AuCsSe₃Ti [Cmcm] | r2SCAN+rVV10 (remark: the magnetic order is undecided) | largest atomic magnetic moment 0.14 μ_B | saturation magnetic polarisation Js 0.01 T | magnitude of the spin polarization at the Fermi level 49 % | min(E_non-FM) − EFM 2.2 meV per magnetic atom
BaNi₂O₄ [P6₃22] | r2SCAN+U | largest atomic magnetic moment 1.78 μ_B | saturation magnetic polarisation Js 0.00 T | min(E_non-FM) − EFM -288 meV per magnetic atom
CrCsTe₂ [R3̄m] | r2SCAN+rVV10 | largest atomic magnetic moment 3.26 μ_B | saturation magnetic polarisation Js 0.00 T | min(E_non-FM) − EFM -1 meV per magnetic atom
CoFe₅Pd₂ [R3̄m] | r2SCAN | largest atomic magnetic moment 3.22 μ_B | saturation magnetic polarisation Js 2.02 T | magnitude of the spin polarization at the Fermi level 68 % | min(E_non-FM) − EFM 127.8 meV per magnetic atom
AlCoCuSc [F4̄3m] | r2SCAN | largest atomic magnetic moment 1.56 μ_B | saturation magnetic polarisation Js 0.00 T | magnitude of the spin polarization at the Fermi level 0.0 % | min(E_non-FM) − EFM -41.5 meV per magnetic atom
CaMn₇O₁₂ [Im3̄] | r2SCAN+U | largest atomic magnetic moment 3.45 μ_B | saturation magnetic polarisation Js 1.56 T | magnitude of the spin polarization at the Fermi level 100 % | min(E_non-FM) − EFM 49 meV per magnetic atom
CeGd₂Pt₂ [R3̄] | r2SCAN | largest atomic magnetic moment 7.19 μ_B | saturation magnetic polarisation Js 1.53 T | magnitude of the spin polarization at the Fermi level 19 % | min(E_non-FM) − EFM 8 meV per magnetic atom
Cr₂F₆V [P2₁/c] | r2SCAN+U | largest atomic magnetic moment 3.12 μ_B | saturation magnetic polarisation Js 0.51 T | min(E_non-FM) − EFM -3.8 meV per magnetic atom
Cr₇MgRh₂ [P4/mmm] | r2SCAN | largest atomic magnetic moment 2.61 μ_B | saturation magnetic polarisation Js 0.00 T | magnitude of the spin polarization at the Fermi level 0.0 %
Mg2Ni3O5 [C2/m] | r2SCAN | largest atomic magnetic moment 1.64 μ_B
CrPt₂W [Pmm2] | r2SCAN | largest atomic magnetic moment 3.16 μ_B | saturation magnetic polarisation Js 0.00 T | magnitude of the spin polarization at the Fermi level 0.0 % | min(E_non-FM) − EFM -275.6 meV per magnetic atom
Cu2Pd3F10 [P21/c] | r2SCAN | largest atomic magnetic moment 1.36 μ_B | saturation magnetic polarisation Js 0.00 T
Ca₂Cl₆Mo [Imma] | r2SCAN+U | largest atomic magnetic moment 2.61 μ_B | saturation magnetic polarisation Js 0.00 T | min(E_non-FM) − EFM -246 meV per magnetic atom
O₁₅Rb₄ [P1] | r2SCAN (remark: the magnetic order is undecided) | largest atomic magnetic moment 0.26 μ_B | saturation magnetic polarisation Js 0.13 T | magnitude of the spin polarization at the Fermi level 100 % | min(E_non-FM) − EFM 1 meV per magnetic atom
CrF₆KNi [F4̄3m] | PBE | largest atomic magnetic moment 2.43 μ_B | saturation magnetic polarisation Js 0.47 T | min(E_non-FM) − EFM 20 meV per magnetic atom
Cl₄Cs₂Ti [Cmcm] | HSE06 | largest atomic magnetic moment 1.42 μ_B | saturation magnetic polarisation Js 0.00 T | min(E_non-FM) − EFM -198 meV per magnetic atom